| crystal | space group | system | functional | electron binding energy with the valence band edge Ev taken as zero [eV] | chemical shift of the core level [eV] | initial-state BE shift [eV] | relaxation contribution to the binding energy shift [eV] |
|---|---|---|---|---|---|---|---|
| ordered ZnSe0.75S0.25 | No. 160 | sulfur 2p core state, reference: 2H-TaS2, in space group 194 | r²SCAN | 161.37 | 0.56 | -0.10 | 0.66 |